First-principles data

At the r²SCAN+rVV10 with PBEsol's Born charges and ε∞ level, perovskite-structured KNbO3 ((111) film at 0% biaxial strain, space group Cm, pseudocubic axes a ≤ b ≤ c, single domain at 0 K and fixed strain) (remark: this method missed its lab check; functionals give different space groups; the cell is polar, so this may be a frozen ferroelectric's response) shows a large-signal out-of-plane permittivity over ±1 MV/cm of 50.5, an electric-field-induced polarisation at 1 MV/cm along the stiffer of the two film-normal directions of 4.17 μC/cm2 and a stored energy density U (E = 1 MV/cm, out of plane, stiffer polarity) of 2.08 J/cm³.
At the r²SCAN+rVV10 level, the reaction AlEt3 → AlEt2* + Et* (dissociative adsorption) on bare Si(100), with buckled dimers (p(2×2)) (1.18 nm² cell) (remark: this method missed its lab check on barriers; no saddle was found; the barrier from the intact adsorbed state is unknown) shows an activation barrier from the start of the path of 0.00 eV.
According to HISS, O interstitial near the GeO2–Ge(001) interface (1.2 Å within the Ge at interface 1, 2 Ge bonding partners in the 0 state and 2 Ge in the -2 state, EF = VBM(Ge), O2 molecule as reference) (remark: one site in one model; the defect moves or rebonds away from this site; not converged with the cell's size; not checked against measurements) has a formation energy of the 0 charge state of -2.28 eV and a formation energy of the -2 charge state of 0.14 eV.
At the r²SCAN+rVV10 level, polar o-HfO2 with 12.5% of the cations replaced by Ce (epitaxially strained to the (001) plane of the polar phase at 0% biaxial strain, in its own lowest-energy orientation, single Hf28Ce4O64 SQS) (remark: not checked against measurements) shows a ΔE relative to the polar Pca2_1 film of 0.0 meV per formula unit.
At the r²SCAN on HSE06 geometries level, the Y_{Hf}-Mg_{Hf} associate in hafnium zirconate [Pc] (ferroelectric orthorhombic phase with alternating (001) planes of Hf and Zr, q = 0, S = 1/2, near-C1 symmetry) (remark: a lower, rearranged state exists) shows a total spin-up minus spin-down population of the Hf atoms of -0.01 electrons, a total spin-up minus spin-down population of the Mg atoms of 0.00 electrons, a total spin-up minus spin-down population of the O atoms of 1.03 electrons, a total spin-up minus spin-down population of the Y atoms of 0.00 electrons and a total spin-up minus spin-down population of the Zr atoms of -0.02 electrons.
At the HSE level, a gallium vacancy near the interface of an Al2O3 layer on the Ga-terminated GaAs(001) surface (GaAs side of interface 1 (upper cation-terminated (001) face, against Al2O3), 6.1 Å deep, coordinated by 4 As) (remark: one site in one model; the defect moves or rebonds away from this site; not converged with the cell's size; this method missed its lab check) shows an energy of the +1/-2 transition level relative to the valence-band edge of GaAs of 0.50 eV, a CTL (+1/-2) depth below the GaAs CBM of 0.74 eV, a (+1/-2) charge transition level above the a-Al2O3 VBM of 3.24 eV and an EC − Et (+1/-2, a-Al2O3) of 2.20 eV.
At the r²SCAN+rVV10 level, a 6-atom Cu cluster on bare Ge(100), with buckled dimers (p(2×2)) (lowest form found, unreacted with the surface) (remark: this method missed its lab check; an atom lies within the surface; may include a change of the surface itself; includes the cost of raising sunken adatoms to the surface; includes a change of depth between the clusters; rests on an intact structure that is metastable against reacting with the surface) shows a detachment energy of one atom to an isolated adatom of 0.09 eV.
At the rev-vdW-DF2 level, an ordered monolayer of the phosphonic acid C6H6F9O3P (R-PO(OH)2 → RPO3H* + H*, R = 1H,1H,2H,2H-perfluorohexyl, H* on a surface anion) on bare rutile SnO2(110) (remark: this kind of calculation missed its lab check; sensitive to the slab's thickness; at one density or more, a proton has passed between the heads, so the equation gives their average form; at one density or more, protons moved, so the layer isn't quite the equation's product) shows a most favourable monolayer density in terms of energy per molecule (of 1.86, 2.33 and 3.11) of 1.86 molecules/nm².